* the reaction Ni(tmeda)Cl2* → NiCl2* + tmeda* on Ni/Si-terminated NiSi(111) precovered with 5.2 Cl per nm², 1.54 nm² cell, tmeda: tetramethylethylenediamine: RPBE//rev-vdW-DF2 (remark: the layer rearranges into a higher form than its reference, and a lower one may exist; the search may have missed a lower arrangement of the layer; the path may rise further; only an estimate, as no saddle converged; may be bound too weakly, as this method favours another spin; the reactant is unbound in this method, so this means little) activation energy from the adsorbed reactant 0.64 eV
* CaF2(111), reaction Ca(OCH3)2* → Ca vacancy + Ca(OCH3)2(g) at a top Ca atom (originally bonded to 7 F), 1.52 nm² cell: ωB97M-V//r²SCAN+rVV10 (remark: not checked against measurements) ΔE_des of the etch product 6.39 eV
* amorphous multicomponent oxide with In, Ga and Zn cations in a mole ratio of 2:1:3, O atom (bonded to 2 Ga and 1 Zn; 2.57 Å from the defect) at an O vacancy (charge +2; the missing O was bonded to 1 Ga and 3 Zn; nearest metals Zn at 2.2 Å, Ga at 2.2 Å, Zn at 2.2 Å, Zn at 2.6 Å and Ga at 3.2 Å): r²SCAN (remark: not checked against measurements; a learned potential made the glass; includes a lasting rearrangement of the glass; without the cell's charged background, about 0.2 eV higher per unit of positive charge; with the core hole its sign may differ) initial-state O 1s core-level shift (CLS) from the mean O binding energy in the defect-free film 0.72 eV, O 1s BE shift (initial state only, same atom, defective minus pristine) 0.27 eV
* a Ge dangling bond (backed by three O) near the interface of GeO2 on Ge(111), 5.9 Å into the amorphous GeO2 from interface 2: HSE (remark: one site in one model) integrated spin density in charge state -1 0.00 Bohr magnetons, nearest-neighbor distance of the Ge atom, to O, charge state -1 1.859 angstrom, IAO partial charge on Ge (charge state -1) 0.83 e
* clean Si(111)-(2×2) adatom–rest-atom surface, surface Si atom (bonded to 3 Si, and to Zr of the adsorbate; 0.3 Å above the adsorbate-free surface's top heavy atom) beside reacted ZrCl4 (split into Cl3Zr (on Si) and Cl (on Si)), adsorption density 0.65 nm⁻²: r²SCAN ΔSCF on r²SCAN+rVV10 geometries (remark: its lab check passed, but had no case like this; the real surface's full reconstruction is left out; other products may be lower) Si 2p3/2 core ionization energy (relative to the vacuum level of the surface with no adsorbate, calibrated using one experimental peak) 104.44 eV, Si 2p3/2 BE shift from the substrate signal 0.36 eV, initial-state contribution to the Si 2p3/2 core-level shift relative to the substrate peak 0.45 eV, relaxation contribution to the Si 2p3/2 chemical shift with respect to the substrate peak -0.09 eV
* baddeleyite-type hafnium oxide, Vac_O-Mg_Hf, O site surrounded by 4 Hf atoms averaging 2.20 Å away, m_tot(q = -1) = 1 μB, m_tot(q = -2) = 0 μB, q = -1 not in its ground-state configuration: HISS (remark: the host also self-traps holes; such values missed their lab check) vertical photoluminescence energy for hole capture at charge -2 3.92 eV, vertical optical transition energy for hole ionization at q = -1 6.04 eV
* iridium monosilicide (space group Pnma), free-standing 3.14 nm thick (001) film, slab of 40 atomic layers cleaved to leave Si 0.89 Å above the underlying Ir plane on each face: PBEsol on rescaled r²SCAN geometries (remark: this method missed its lab check on elements' work functions) electron work function 4.86 eV
* ZrO2(001) (monoclinic phase, bare surface), etch step ClF3(g) → ClF (near the surface, with no covalent bond to it) + 2 F (each on 2 Zr), with the surface's O-Zr and O-O formed (ClF3 breaking its Cl-F bond), 1.07 nm² surface cell: rev-vdW-DF2//r²SCAN+rVV10 (remark: not checked against measurements; other bonds change too; the surface is metastable, as it has a lower form) reaction energy ΔE_r from the isolated reactants to the product -3.76 eV
* HZO (space group Pc), Sr_Hf-N_O, polar orthorhombic phase, Hf and Zr in alternate (001) planes, charge -1, on the O site with 2 Hf at 2.12 to 2.24 Å and 2 Zr at 2.15 to 2.26 Å, atom: Hf with 6 O at 2.00 to 2.25 Å and 1 N at 2.12 Å, 2.1 Å from the defect: r²SCAN ΔSCF (remark: such values missed their lab check, which had only other elements; the frozen core may make Hf's shifts 10 to 20% too large) Hf 4f core-level shift (CLS) referenced to the ideal bulk crystal -0.48 eV, Hf 4f initial-state CLS vs. defect-free bulk -0.42 eV, screening contribution to the Hf 4f binding-energy shift with respect to the pristine crystal -0.06 eV
* ReF6·HN(CH3)2 adduct preceding gas-phase protolysis to Re(N(CH3)2)F5 and HF, multiplicity = 2: PBE0-D3(BJ)//ωB97X-D3(BJ) (remark: not checked against measurements; strong spin-orbit coupling is left out) H − H(separated reactants) at 298 K -76.9 kJ mol⁻¹
* alpha-quartz silica, O_i-S_O, charge +1, spin 1/2, about C1 symmetry, nucleus: O with 1 S at 1.57 Å and 1 Si at 1.69 Å, 1.57 Å from the atom with the most spin: r²SCAN on HSE06 geometries nuclear quadrupole coupling constant of ¹⁷O -8.35 MHz, Voronoi spin population of the atom 0.214 electrons
* tetragonal germanium dioxide, Tc_Ge center, charge +2, spin 1/2, about D2h symmetry, nucleus: O with 3 Ge at 1.87 to 1.92 Å, 4.4 Å from the atom with the most spin, mean of 8 alike: PBEsol on HSE06 geometries Fermi contact hyperfine coupling a_iso of ¹⁷O -0.58 MHz, electron–nuclear dipolar coupling constant T for ¹⁷O (A∥ = A_iso + 2T) -0.67 MHz, nuclear quadrupole coupling constant of ¹⁷O 7.65 MHz, Voronoi spin population of the atom 0.003 electrons
* gas-phase abstraction Rh(EtCp)(CO)2 + H → Rh(cyclo[C(CH2CH2)CHCHCHCH])(CO)2 + H2: ωB97X-D3(BJ) entropy of the doublet transition state relative to the separated reactants at 298 K and 1 bar -92.7 J/(mol K), zero-point energy correction to the activation enthalpy from separated reactants (doublet pathway) -7.1 kJ mol⁻¹
* reaction Al(EtCp)Cl* → AlCl* + (EtCp)* on Al-terminated NiAl(100): harmonic transition-state theory on r²SCAN+rVV10//rev-vdW-DF2 (remark: the same calculation in rev-vdW-DF2 missed its lab check on barriers; the barrier may be far too high, as the path may not begin at the reactant's lowest pose; no saddle, as the path falls straight to the products) common logarithm of the rate constant of the back reaction in s⁻¹ per site, at 300 °C and unit coverages -0.1
* heterogeneous reaction RhCl(CO)2(gas) + 2 Al(CH3)3(gas) → RhAl(solid) + Al(CH3)2Cl(gas) + 2 CO(gas) + 4 CH3(gas): RPBE//rev-vdW-DF2 (remark: this method missed its lab check, putting depositions too far uphill) ΔE_el for the reaction 4.20 eV, ΔG at 200 °C with each gas at 1 bar 1.36 eV, ΔG at 300 °C with each gas at 1 bar 0.86 eV, ΔG at 400 °C with each gas at 1 bar 0.36 eV
* reaction TiCpCl3* + H* → TiCl3* + CpH* on Al-terminated Al3Ti(110) precovered with 17.1 H per nm², surface cell area 1.4 nm²: RPBE//rev-vdW-DF2 (remark: the layer rearranges into a higher form than its reference, and a lower one may exist; the barrier may be too high, as the path starts above the reactants' lowest state; the search may have missed a lower arrangement of the layer; a lower path, on which other bonds change too, may exist; the path may rise further; only an estimate, as no saddle converged) E_a relative to separately adsorbed reactants 3.43 eV
* reaction NiCp(NO)* → Ni(Cp)* + NO* on Si-terminated NiSi2(111) precovered with 15.6 Ni per nm², surface cell area 1.15 nm²: r²SCAN+rVV10//rev-vdW-DF2 (remark: the same calculation in rev-vdW-DF2 missed its lab check on clean surfaces' barriers; it binds differently on the clean surface) ΔΔE_TS (covered − clean, each vs. gas phase) -0.73 eV
* gaseous Nb(SiMe3)Cl4, name: tetrachloro(trimethylsilyl)niobium: r²SCAN-D4//ωB97X-D3(BJ) (remark: not checked against measurements) ionisation energy (vertical) 8.43 eV, adiabatic IP (cation undergoes rearrangement) 6.76 eV, vertical EA 1.93 eV, EA_ad 2.47 eV, vertical detachment energy of the anion 2.76 eV
* cubic yttrium oxide (space group Ia-3), Ni_i center: HSE (remark: a lower state may be missing; a charge may not be stable; the carriers may be the host's own; this method missed its lab check) q_max (stable charge states) 3 e, minimum stable charge q_min -2 e
* titanium disilicide (space group Cmcm), Ar_i center, competing low-energy geometry, Ar_Si plus the kicked-out Si in an off-lattice position, Ar coordination: 2 Ti + 7 Si, d(Ar–nearest ideal Si site) = 0.69 Å: r²SCAN closest Ar-Ti contact 2.30 angstrom, closest Ar-Si contact 2.51 angstrom
* amorphous In-Zn oxide (In:Zn = 1:1), O atom (neighbours Zn at 2.02 Å (which has 4 O), In at 2.12 Å (5 O), In at 2.16 Å (5 O), Zn at 2.26 Å (4 O); 1.61 Å from the defect) at an O vacancy (charge +2; the missing O was bonded to 2 In and 2 Zn; nearest metals Zn at 2.1 Å, Zn at 2.2 Å, In at 2.3 Å, In at 2.8 Å and In at 3.3 Å): HSE06 on r²SCAN geometries (remark: such values missed their lab check; a learned potential made the glass; the sign means little, as η is near 1) ¹⁷O QCC (C_Q) 3.13 MHz, asymmetry parameter η of the electric field gradient tensor 0.97
* amorphous InGaZnO4 (cooled at 3 K/ps), nearest metal to an H on metal at an O vacancy holding one H (charge -1; with two electrons trapped on metals): LAK on r²SCAN geometries (remark: such values missed their lab check; a learned potential made the glass; some sites may ionize in a larger cell; some sites include a lasting rearrangement of the glass; most sites are probably less stable than at charge +1) ⁶⁷Zn QCC magnitude (C_Q), avg. of 14 sites where the metal is Zn 22.3 MHz, ⁶⁷Zn NMR quadrupolar coupling magnitude abs(C_Q), lowest of 14 Zn sites 14.6 MHz, highest absolute value of C_Q(⁶⁷Zn) across 14 Zn-occupied sites 38.3 MHz, site-to-site variation in the absolute ⁶⁷Zn quadrupole coupling constant C_Q (1σ, 14 zinc sites) 7.7 MHz, mean ⁶⁷Zn abs(C_Q), 11 sites bonded to 3 O and 1 H 22.0 MHz, mean ⁶⁷Zn abs(C_Q), 3 sites bonded to 4 O and 1 H 23.3 MHz
* zirconium disilicide (space group Cmcm), free-standing 0.42 nm diameter [001] nanowire, wire stoichiometry ZrSi2, 3 atoms in the 1D unit cell, temperature 300 K, axial current flow: r²SCAN (remark: not checked against measurements; magnetic here, unlike the bulk, perhaps spuriously; another spin state competes) Sharvin conductance at a Fermi-level offset of -0.2 eV 0.940 G₀, Sharvin conductance at a Fermi-level offset of -0.1 eV 1.08 G₀, Sharvin conductance at a Fermi-level offset of +0.1 eV 0.864 G₀, Sharvin conductance at a Fermi-level offset of +0.2 eV 0.598 G₀
* single Ir impurity atom in glassy SiOₓ with x = 1.5, net charge 0, mean of the cells: r²SCAN (remark: not checked against measurements; the glass is a bond-switching model; may be too low, as a lower state was found) effective migration barrier over 10 Å, measured from the lowest site 3.49 eV
* the aqueous cleavage of the Si-N bond of SiF2-NH in the ring SiF2NH(SiH2NH) (a cluster model of silicon nitride) by HF, 3 further explicit waters, etchant at 1 mol/L, an alternative to the lowest path found, associative path: PBE0-D3(BJ)/SMD//B3LYP-D4 (remark: this method missed its lab check; ωB97M-V's Si-N barriers are far below those from measured etch rates) activation free energy at 25 °C (largest rise from the reactants or any earlier minimum) 39.9 kJ mol⁻¹
* amorphous In-Ga oxide (In:Ga = 1:2), O atom (bonded to 1 In and 2 Ga; 3.74 Å from the defect) at interstitial H (charge -1; as H on metal; nearest metals Ga at 1.7 Å, In at 1.9 Å, In at 2.4 Å, Ga at 2.9 Å and Ga at 3.4 Å): r²SCAN (remark: such values missed their lab check; a learned potential made the glass; usually not the lowest form at this charge) ¹⁷O QCC (C_Q) -4.78 MHz, asymmetry parameter η of the electric field gradient tensor 0.67
* amorphous In-Ga-Zn oxide (In:Ga:Zn = 3:2:1), Zn atom (bonded to 4 O; 2.91 Å from the defect) at interstitial H (charge +1; as a hydroxyl; nearest metals Ga at 2.4 Å, Zn at 2.5 Å, Ga at 2.8 Å, Zn at 2.9 Å and Ga at 3.1 Å): HSE06 on r²SCAN geometries (remark: such values missed their lab check; a learned potential made the glass) electric quadrupole interaction constant C_Q(⁶⁷Zn) -22.9 MHz
* amorphous In-Zn-O with In:Zn = 1:5, O atom (neighbours Zn at 1.94 Å (which has 4 O), Zn at 1.98 Å (4 O), Zn at 2.02 Å (3 O), Zn at 2.07 Å (4 O); 2.95 Å from the defect) at an O vacancy holding one H (charge +1; as H on metal; the missing O was bonded to 1 In and 3 Zn; nearest metals Zn at 2.0 Å, Zn at 2.2 Å, In at 2.6 Å, Zn at 2.7 Å and Zn at 3.2 Å): HSE06 on r²SCAN geometries (remark: such values missed their lab check; a learned potential made the glass) ¹⁷O QCC (C_Q) -1.71 MHz, asymmetry parameter η of the electric field gradient tensor 0.31
* cubic diamond (carbon), S_C center, charge -1, spin 1/2, about C2v symmetry, nucleus: C with 4 C at 1.52 to 1.55 Å, 3.75 Å from the atom with the most spin, mean of 4 alike: PBEsol on HSE06 geometries (remark: probably depends on the cell's size) A_iso(¹³C) 24.0 MHz, dipolar ¹³C hyperfine coupling constant T (A∥ = a_iso + 2T) 0.88 MHz, Voronoi spin population of the atom 0.011 electrons
* clean Ta(110), B atom (in B2H4; bonded to 2 H and B, and to 3 Ta of the surface; one of 2 alike) of reacted B2H6 (split into 2 × BH2 (on Ta) and 2 × H (on Ta)), adsorption density 0.81 nm⁻²: r²SCAN on r²SCAN+rVV10 geometries (remark: other products may be lower) net Bader charge of the boron atom in the ground state 0.33 e, Bader atomic charge q(B) in the core-hole final state, hole charge counted -1.01 e, change in adsorbate Bader electron population from the ground state to the core-hole state (overestimates electron transfer) 0.93
* AlN(0001) with 3/4 ML of F (1 ML = one per top-layer Al atom), surface N atom (bonded to Al, and to C of the adsorbate; 0.2 Å below the adsorbate-free surface's top heavy atom) beside reacted CF2 (split into C (on Al and N) and 2 × F (on Al)), adsorption density 1.00 nm⁻²: PBEsol ΔSCF on r²SCAN+rVV10 geometries (remark: its lab check passed, but had no case like this; the slab has an unscreened polarization field; the slab's own field lowers the top's lines by roughly 0.55 eV against the substrate's; other products may be lower) N 1s core ionization energy (relative to the vacuum level of the surface with no adsorbate, calibrated using one experimental peak) 406.12 eV, N 1s BE shift from the substrate signal 2.65 eV
* initially clean W(110) with 7.1 H atoms added per nm², recoil ejection of WH from the surface, recoil of 11.43 eV along the outward normal given to the entire WH group with the ligands it shares with neighbours, 10 W–W, 2 W–H and 2 H–W bonds to the surface, W 1.07 Å beneath the top atom, cell area 0.85 nm², 0 K, one trajectory, leaving fragment counted as the kicked atoms and ligands that stayed on, excluding any that detached: r²SCAN molecular dynamics normal kinetic energy of the departing fragment at 167.08 fs 1.24 eV, normal kinetic energy of the departing fragment at 215.22 fs 0.86 eV, normal kinetic energy of the departing fragment at 267.94 fs 0.74 eV